Computed values

K11In(PO4)4 (P1) / r2SCAN+rVV10 / shear modulus 15 GPa / modulus of elasticity in tension 41 GPa
TlLaMo2O8 (I-4) / r2SCAN / shear modulus 27 GPa / modulus of elasticity in tension 72 GPa